Simulation summary

Task: estimate the r²SCAN+rVV10 result for Ag₂GeS₂Se₂Zn in C2.
Answer: calculated band gap 0.64 eV

Task: estimate the DFT (r2SCAN) result for interstitial H in ScO in Pmmn.
Answer: binding energy of one added H atom 0.98 eV, volume that one added H atom takes up 2.8 Å³ and change of the cell's net moment with one H atom added 0.00 μB